Q: What does HSEsol give for NbSeBr₃ (P2/c)?
A: The computed widest gap near the Fermi level is 1.666 eV and the computed gap between filled and empty levels is 1.666 eV.

Task: estimate the r2SCAN result for substitutional gallium on the aluminum site (3-fold site) in SnAl₅Sr₃Ba₂ (P-6m2) (1 in 20) (remark: doubtful).
Answer: density of states within about 0.4 eV of the Fermi level 0.321 states/eV per atom

Q: What does HSE06 give for Ti₃Hf₂CN₄(110) surface (I4mm) (6.5 Å film)?
A: The computed band gap is 0.00 eV.

Q: What does r2SCAN give for Hf₃P(010) surface (Cmcm) (15.4 Å film)?
A: The density of states within about 0.2 eV of the Fermi level is 0.811 states/eV per atom.

Task: estimate the HSE06 result for SnAg₂BeSe₄ (I-4).
Answer: computed smallest direct gap 1.418 eV and hole mass (harmonic mean over directions) 0.386 m_e

Q: What does PBEsol give for Al₄Co₅Fe(110) surface (P4/mmm) (6.0 Å film)?
A: The mean distance to the nearest neighbour is 2.397 Å, the distance between the film's outermost nuclei is 4.240 Å and the shortest distance between two atoms is 2.338 Å.

Q: What does HSE06 give for substitutional tin on the titanium site in geikielite (magnesium titanate) (R-3) (1 in 8)?
A: The computed widest gap near the Fermi level is 5.352 eV and the computed gap between filled and empty levels is 5.352 eV.
As measured, undoped MgTiO3 (R-3) has a band gap of 3.7 eV (298 K).

Task: estimate the OFR2 result for Ga₂InTe₃ (C2/m) (remark: doubtful: it includes the strain energy of another functional's geometry).
Answer: energy of formation -0.37 eV/atom

Q: What does r2SCAN give for GaSb (gallium antimonide) (P4₂/mnm)?
A: The volume is 30.5 Å³/atom.

Q: What does HSE12s give for the (11-20) surface of LaSF (P-6m2) (16.4 Å film)?
A: The ionization energy is 5.76 eV.

Task: estimate the HSE06 result for ZnCd₂SeTe₂ (I-4m2).
Answer: computed widest gap near the Fermi level 1.490 eV and computed gap between filled and empty levels 1.490 eV

Task: estimate the PBEsol+DMFT result for MnPt4Pd3 (I4/mmm).
Answer: largest lasting moment of a d shell in the paramagnet 3.966 μB and largest instantaneous moment of a d shell 4.074 μB

Q: What does r2SCAN give for ZnAgAu₄Mg₂ (P4/mmm)?
A: The lattice constant a is 4.402 Å and the lattice constant c is 6.984 Å.

Task: estimate the r2SCAN result for In₈Au(100) surface (I4/mmm) (19.6 Å film).
Answer: work function 3.92 eV

Q: What does PBEsol+D3(BJ) give for substitutional gallium on the aluminum site (site 4 of 5) in Al₅Cu₅Ag₂ (P3m1) (20% Ga)?
A: The density of states within about 0.4 eV of the Fermi level is 0.299 states/eV per atom.

Q: What does r2SCAN+SOC give for a neutral nitrogen self-interstitial in ZrHf₃N₂ (P-3m1) (36-atom cell)?
A: The density of states within about 0.4 eV of the Fermi level is 0.507 states/eV per atom.